Simulation summary

amorphous InGaZnO₄, Ga atom (bonded to 4 O; 3.80 Å from the defect) at interstitial H (charge -1; as a hydroxyl; nearest metals Ga at 2.6 Å, Zn at 2.6 Å, Zn at 2.8 Å, In at 2.9 Å and In at 3.1 Å); r2SCAN (remark: such values missed their lab check; a learned potential made the glass; metals trap two of the electrons, and in HSE06 such forms are almost never as stable as charge +1); quadrupole coupling C_Q of ⁷¹Ga: -17.1 MHz; field-gradient asymmetry η: 0.28